Simulation summary

Calculations on Ca(SCN)2·4H2O (P3_221, #154) with r2SCAN and r2SCAN+rVV10 (remark: signs depend on the cell's orientation) yield a r11^el of -0.15 pm/V and a r41^el of 0.00 pm/V. Calculations on NH4BAsO4F (Cc, #9) with r2SCAN and r2SCAN+rVV10 (remark: signs depend on the cell's orientation) yield a r31^el of -0.49 pm/V, a r42^el of -0.50 pm/V, a r33^el of -0.18 pm/V, a r53^el of -0.48 pm/V, a r21^el of 0.78 pm/V and a r62^el of 0.79 pm/V. Calculations on Zn2SiS4 (I-42m) with r2SCAN (remark: signs depend on the cell's orientation) yield a r41^el of -1.76 pm/V and a r63^el of -1.79 pm/V. With r2SCAN and r2SCAN+rVV10, we obtain for indium(III) selenide (I4_1md, #109) (remark: signs depend on the cell's orientation) a r33^el of -1.94 pm/V, a r51^el of 0.49 pm/V and a r13^el of 0.46 pm/V.